{"formula": "α-Al2O3(0001) covered by 15.3 bridging OH groups per nm²", "case": "one impact of a neutral 25 eV Ar atom, along the surface normal, aiming point 0.1 Å from the uppermost Al atom, trajectory missing H 0.8 Å above the top by 1.63 Å and H 0.8 Å above the top by 1.67 Å, 0 K slab, at the instant of maximum force on the projectile", "xc": "RPBE on r²SCAN geometries", "remark": "not checked against measurements; one trajectory, not a mean", "E_pot relative to the resting slab plus the isolated projectile [eV]": 15.37}
{"formula": "the reaction SiHCl3* → SiHCl2* + Cl* on Si-terminated tetragonal WSi2(112) precovered with 14.5 F per nm²", "case": "1.24 nm² cell", "xc": "harmonic transition-state theory on r²SCAN+rVV10//rev-vdW-DF2", "remark": "the same calculation in rev-vdW-DF2 missed its lab check on clean surfaces' barriers; the layer has a lower arrangement that the search missed; the surface itself rearranges; counts from the reactant's rearranged layer; the top may be too high, as its layer is in a higher form than the reactant's; may include a further rebuilding of the surface; only an estimate, as no saddle converged", "log10(reaction probability per collision from the gas) at 300 °C, site blocking by the layer ignored": -23.3}
{"formula": "K adatom on free-standing 1L 1H-MoSe2 with a V_Mo + 3V_Se defect complex of adjacent sites, cut from the upper face", "case": "as adsorbed, incident from above", "xc": "r²SCAN+rVV10", "remark": "this method missed its lab check", "out-of-plane position relative to the sheet centre plane [angstrom]": 3.05}
{"formula": "AlN(10-10), with one NH2 on each top Al and one H on each top N", "case": "surface N atom (bonded to 2 H and Al, and to Zr of the adsorbate; donating an H bond to N; 0.1 Å above the adsorbate-free surface's top heavy atom) beside the adsorbed product of the step N-H* + ZrCp(NMe2)3 → N-Zr(C5H5)(NMe2)2* + HNMe2, coverage 1.08 per nm²", "xc": "r²SCAN on r²SCAN+rVV10 geometries", "remark": "the product may have lower forms", "N Bader charge (ground state) [e]": -1.56, "Bader charge on N in the core-hole state, including the charge of the hole [e]": -1.42}
{"formula": "sulfur at the coincidence interface joining Ru(0001) to bcc Ta(110)", "case": "most compressed Ru site, 0.76 nm² per solute atom, 6:5 surface-cell supercell match, 19.5° in-plane twist, strain of 0.2% and -1.8% applied to Ta", "xc": "r2SCAN", "remark": "not checked against measurements; an idealized interface, with no sites tried inside the Ta", "solute segregation energy, referenced to a substitutional site in bulk Ru (negative values favour segregation) [eV]": -0.31}
{"formula": "gaseous IrO2F", "case": "name: fluorodioxoiridium", "xc": "binary-encounter-Bethe (BEB) theory on Hartree-Fock orbitals with an ωB97M-V threshold", "remark": "not checked against measurements; its ionization threshold is unsure", "kiz (Maxwellian, Te = 2 eV) [m³/s]": 5.1e-17, "kiz (Maxwellian, Te = 3 eV) [m³/s]": 5.7e-16, "kiz (Maxwellian, Te = 5 eV) [m³/s]": 5.1e-15}
{"formula": "3C-carborundum", "sg": "F-43m, cubic", "case": "Au atom occupying a Si lattice site (AuSi), 3C polytype, charge +2, spin 1/2, about C3v symmetry, nucleus: Si with 4 C at 1.87 to 1.88 Å, 1.88 Å from the atom with the most spin, mean of 3 alike", "xc": "HSE06", "remark": "the isotropic part lacks core polarization", "isotropic HFCC of ²⁹Si [MHz]": 20.6, "A_dip(²⁹Si) (A∥ = A_iso + 2A_dip) [MHz]": 0.23}
{"formula": "nickel monoaluminide (NiAl)", "sg": "Pm-3m, cubic", "case": "Sb atom occupying a Ni lattice site (SbNi), rich limits from the elemental reference phases or the onset of spontaneous vacancy formation, neglecting secondary compound phases", "xc": "PBEsol on r²SCAN geometries", "remark": "not checked against measurements; may not be converged with the cell's size", "Sb impurity formation energy in the Ni-rich limit, referenced to bulk Sb [eV]": 3.95, "Sb impurity formation energy in the Al-rich limit, referenced to bulk Sb [eV]": 2.84}